Simulation summary

Crystal, Case, Method, Remark, Log10 of the uptake rate on Ru(0001) over that on SiOCH (150 °C), Log10 of the uptake rate on Ru(0001) over that on SiOCH (250 °C), Log10 of the uptake rate on Ru(0001) over that on SiOCH (350 °C)
"bare Ru(0001) surface versus a methylated amorphous SiO₂ surface used to model SiOCH, with 2.8 Si-CH₃ and 1.4 OH per nm²", "initial uptake of dicarbonyl(cyclopentadienyl)(ethyl)ruthenium after the inhibitor (dimethylamino)trimethylsilane (100 Pa; a layer with a one-molecule gap in each cell wherever it stays, which leaves SiOCH with none), p_precursor = 10 Pa", transition-state theory on optB88-vdW//r2SCAN+rVV10 (no better than guessing on published processes), "r2SCAN+rVV10 missed its lab check on sticking probabilities; first steps on ideal surfaces, not a film's selectivity; one patch of a glass that a learned potential made; the slab may have a lower form; this approach missed its lab check on selectivity; uptake on Ru(0001) may be too high", 11.5, 9.4, 8.1